Within DFT (r2SCAN), the (0001) surface of CsTa3O6(SeO3)2 [P-3m1] (ending in half a plane of Cs over 3 O) is found to have a γ_surf of 0.23 J/m^2.
the (0001) Ti6O2N surface [P-31m] (terminated by a half-occupied layer of O over 3 Ti) was studied in DFT (r2SCAN), where its shift of the outer O atoms toward the vacuum, relative to the slab midplane equals -0.25 angstrom.
Within DFT (r2SCAN), the (10-10) ZrTiInN surface [P-3m1] (terminated by In (out of ZrTiIn) over ZrTi (out of ZrTiIn) and 2 N) is found to have a γ_surf of 1.43 J/m^2.
The point defect V_Cd in CdBe2Se3 [Fdd2] was studied in r2SCAN with HSE06 band edges (remark: further charges may be stable), where its trap level E_t − E_v (2+/0) equals 0.30 eV, its trap depth E_c − E_t (2+/0) equals 3.04 eV, its trap level E_t − E_v (-/2-) equals 1.22 eV and its trap depth E_c − E_t (-/2-) equals 2.12 eV.
Within r2SCAN with HSE06 band edges, the point defect Mg_Al in orthorhombic perovskite scandium aluminate (in the growth that favours it most) (remark: further charges may be stable) is found to have a defect formation enthalpy with the Fermi energy at midgap of 0.03 eV.
Within r2SCAN with HSE06 band edges, the point defect Al_Ge in CaMg3GeN4 [Cm] (in equilibrium with the phases into which the crystal would decompose) is found to have a formation energy E_f of the defect with charge 0 for a Fermi level at the top of the valence band of 1.30 eV and a formation energy E_f of the defect with charge -1 for a Fermi level at the top of the valence band of 1.38 eV.
Within DFT (r2SCAN), the (100) Ag2NiCr2S6 surface [C2/m] (terminated by S over 2 S) is found to have an E − E_VBM of occupied surface states of 0.14 eV and a half the trace of the surface stress tensor (tensile positive) of 0.3 N/m.
PtPS [Pbcn] was studied in hybrid DFT (HSE06), where its calculated single-layer band gap equals 2.79 eV.
Within hybrid DFT (HSE06), the point defect C_O in Pb2O3 (lead sesquioxide) [P21/c] (site 4e at 0.06 0.07 0.36) is found to have a trap level E_t − E_v (4+/3+) of 0.43 eV, a trap depth E_c − E_t (4+/3+) of 1.56 eV, a trap level E_t − E_v (3+/2+) of 0.49 eV and a trap depth E_c − E_t (3+/2+) of 1.50 eV.
Within r2SCAN with HSE06 band edges, the point defect Se_S in ordered MgSe0.5S0.5 [P3m1] (in the growth that favours it most) (remark: Its formation energy is below zero at every Fermi level, so either the crystal takes up this defect in bulk, or a competing phase that would limit it isn't listed) is found to have a defect formation enthalpy with the Fermi energy at midgap of -0.11 eV.
The point defect N_O in BaAs2O6 [C2/c] (site 8f at 0.18 0.38 0.04, in the growth that favours it most) was studied in r2SCAN with HSE06 band edges, where its formation energy E_f of the defect with charge +3 for a Fermi level at the top of the valence band equals 1.47 eV, its formation energy E_f of the defect with charge +2 for a Fermi level at the top of the valence band equals 1.90 eV, its formation energy E_f of the defect with charge 0 for a Fermi level at the top of the valence band equals 4.05 eV and its formation energy E_f of the defect with charge -1 for a Fermi level at the top of the valence band equals 6.30 eV.
Within r2SCAN with HSE06 band edges, the point defect V_Ga in Ga4SnS7 [Pc] (site 2a at 0.5 0.07 0.0, in the growth that favours it most) (remark: further charges may be stable) is found to have a formation energy E_f of the defect with charge -3 for a Fermi level at the top of the valence band of 6.66 eV.
Within DFT (r2SCAN), the (0001) ScSnO2 surface [R-3m] (terminated by a half-occupied layer of Sn over O) is found to have a workfunction of 2.98 eV.
The (110) surface of ZnRhF5 [C2/c] (ending in Zn over F, from the bulk band edges) was studied in DFT (r2SCAN), where its ionization energy equals 7.76 eV.
Within DFT (r2SCAN), the (110) Na2ZnS2 surface [Ibam] (terminated by Na over S) is found to have a calculated surface band gap of 2.79 eV.
Within hybrid DFT (HSE06), the (010) ZnInON surface [Pmc21] (terminated by InO over ZnN, from the bulk band edges) is found to have an ionization energy of 5.65 eV.
Cl on F's site in Ba(PF6)F [P-1] (site 2i at 0.28 0.59 0.59) was studied in r2SCAN with HSE06 band edges (remark: further charges may be stable), where its unpaired-spin count for q = +2 equals 0.00, its unpaired-spin count for q = +1 equals 1 and its unpaired-spin count for q = 0 equals 0.00.
Within hybrid DFT (HSE06), the (103) anti-K2NiF4-type Ca4As2O surface (terminated by a half-occupied layer of Ca over As, from the bulk band edges) is found to have an ionization energy of 2.41 eV.
A self-trapped hole (STH) in Ga2GeTe [I-42d] was studied in r2SCAN+rVV10 (remark: no self-trapped carrier was found), where its energy gain upon self-trapping equals 0.00 eV.
A dilute Hf dopant in SrMnBi2 [I4/mmm] was studied in r2SCAN+rVV10 (remark: it replaces Mn), where its solution enthalpy at the solid solubility limit equals 0.96 eV, its volume change equals 4.1 Å³ per solute atom and its impurity moment μ_imp equals 0.4 Bohr magnetons.
N on S's site in orthorhombic GeS [Pnma] was studied in r2SCAN+rVV10 with HSE06 band edges, where its unpaired-spin count for q = 0 equals 1 and its unpaired-spin count for q = -1 equals 0.00.
the (11-20) ScAlCO surface [P63mc] (terminated by ScAlCO over ScAlCO) was studied in DFT (r2SCAN), where its shift of the outer Sc atoms toward the vacuum, relative to the slab midplane equals -0.11 angstrom, its shift of the outer C atoms toward the vacuum, relative to the slab midplane equals -0.08 angstrom, its shift of the outer Al atoms toward the vacuum, relative to the slab midplane equals -0.25 angstrom and its shift of the outer O atoms toward the vacuum, relative to the slab midplane equals -0.03 angstrom.
The point defect N_Te in stannite Cu2CdSiTe4 was studied in DD-RSH-CAM, where its acceptor ionization energy (0/-) equals 0.04 eV and its trap depth E_c − E_t (0/-) equals 1.47 eV.
Within r2SCAN with HSE06 band edges, the point defect V_Pd in Li2PdO2 [Immm] (remark: further charges may be stable) is found to have an acceptor ionization energy (0/-) of 0.93 eV, a trap depth E_c − E_t (0/-) of 2.27 eV, a trap level E_t − E_v (-/2-) of 1.92 eV and a trap depth E_c − E_t (-/2-) of 1.28 eV.
A (0001) slab of ScS (scandium monosulfide) [P63/mmc] (terminated by a half-occupied layer of S over Sc) was studied in DFT (r2SCAN), where its workfunction equals 4.72 eV.
Within r2SCAN+rVV10 with HSE06 band edges, the point defect F_Se in ordered Mg0.2Cd0.8Se [I-4] (site 8g at 0.1 0.8 0.76, in the growth that favours it most) is found to have a formation energy E_f of the defect with charge +1 for a Fermi level at the top of the valence band of 0.57 eV and a formation energy E_f of the defect with charge -1 for a Fermi level at the top of the valence band of 4.05 eV.
Vanadium diffusion via vacancies in V2CAs [P63/mmc] (path: the easiest) was studied in r2SCAN on a learned potential's paths, where its E_m equals 2.69 eV.
the (110) InGeSbO6 surface [P42nm] (terminated by 2 O over O, from the bulk band edges) was studied in hybrid DFT (HSE06), where its ionization energy equals 8.97 eV.
the (001) Ba3LaPt2O9 surface [C2/c] (terminated by a half-occupied layer of BaO over O) was studied in DFT (r2SCAN), where its workfunction equals 4.35 eV.
The point defect Al_Mo in orthorhombic aluminum molybdate (site 8d at 0.15 0.1 0.38) was studied in r2SCAN with HSE06 band edges (remark: further charges may be stable), where its unpaired-spin count for q = -1 equals 2, its unpaired-spin count for q = -2 equals 1 and its unpaired-spin count for q = -3 equals 0.00.
Within hybrid DFT (HSE06), a (001) slab of AgOCN (silver cyanate) [P21/m] (terminated by O over C and N, from the bulk band edges) is found to have an ionization energy of 8.34 eV.
Within hybrid DFT (HSE06), Ga on Hf's site next to Sc on Hf's site in HfZrO4 [Pc] (an ordered alloy) is found to have a defect magnetic moment μ in the q = -2 state of 0 Bohr magnetons.